crystal, symmetry, system, method, remark, result
AlN (aluminum nitride), -, Ge–N defect pair (Ge_Al–Nᵢ), HSE06, the host may rearrange around Ge_Al–N_i(-4); Ge_Al–N_i(-4) may not be converged, "complex binding energy ((Ge_Al-Nᵢ)⁴⁻ formed from Ge_Al⁻ + Nᵢ³⁻, positive if bound) 0.54 eV"
MoS₂ (molybdenum sulfide), "P6₃/mmc, #194", "H interstitial (Hᵢ), at the defect's most favorable μ limit", r2SCAN+rVV10 with HSE06 band edges, "The perfect crystal gains by a distortion that a defect or a carrier set off in another calculation, so it is probably unstable at 0 K, and these numbers are for the undistorted form", ΔE_f(q = +1) with the Fermi energy at the VBM 0.95 eV; ΔE_f(q = 0) with the Fermi energy at the VBM 2.22 eV; ΔE_f(q = -1) with the Fermi energy at the VBM 3.64 eV
SrLaAgSeS2, Cmcm, "(011) surface, ending in Ag over S, from the bulk band edges", HSE06, -, IP 6.39 eV
Sr2InIrO6, P21/c, "(010) surface, ending in O over O and SrO", r2SCAN, -, surface energy σ 1.37 J/m²
kesterite Cu₂ZnGeTe₄, -, "(112) surface plane, outermost layer Cu₂ZnGe, subsurface 4 Te", r2SCAN+rVV10, -, electron work function 4.45 eV
BaSr2GaO4F, I4/mcm, "(112) surface, ending in half a plane of Ga2F2 over O, from the bulk band edges", HSE06, -, CBM depth below vacuum 0.16 eV
SrV₂O₆ (strontium vanadium oxide), "C2/m, #12", Sr self-interstitial (Srᵢ), HSE06, "further charges may be stable; The perfect crystal gains by a distortion that a defect or a carrier set off in another calculation, so it is probably unstable at 0 K, and these numbers are for the undistorted form", (2+/+) CTL above the VBM 2.76 eV; (2+/+) CTL below the CBM 1.24 eV
zircon-type HfSiO₄, -, oxygen–silicon divacancy (V_O–V_Si), HSE06, v_O–v_Si(+2) can rearrange into a lower defect; the host may rearrange around v_O–v_Si(+2); v_O–v_Si can rearrange into a lower defect, μ_spin(q = +2) 2 μB